First-principles data

Co4Ge2Si2Zr3 [No. 71], Co(Ge) (q = 0) defect, 33-atom simulation cell, with respect to the elemental phases
functional: DFT (LDA)
remark: doubtful: it includes the strain energy of another functional's geometry
defect formation energy: 2.06 eV

anti-ThCr2Si2-type BiLa2O2, Se(O) defect, sublattice concentration 1/10
functional: DFT-r2SCAN
a-axis lattice constant: 4.158 Å
unit cell dimension c: 14.37 Å
⟨d⟩ from the doped site to its 4 NNs: 2.728 Å
atomic volume change ΔΩ/Ω0: 4.963 %

CaS2Sr [No. 141]
functional: DFT-PBEsol
volume: 24.6 Å³ per atom

Co2Fe3Ni3 [No. 156]
functional: DFT-r2SCAN
formation energy: 0.03 eV per atom